PBEsol on HSE06 geometries predicts that the Mg-Si pair (Mg_Si–Si_C) in 4H-silicon carbide (4H polytype, charge -1, spin 1/2, on the quasi-cubic site of C and the quasi-cubic site of Si, about C3v symmetry, nucleus: Si with 4 C at 1.90 to 1.91 Å, 3.26 Å from the atom with the most spin) (remark: the isotropic part lacks core polarization) has an isotropic ²⁹Si hyperfine coupling a of -24.1 MHz and an axial ²⁹Si hyperfine coupling b (A∥ = a + 2b) of -0.28 MHz.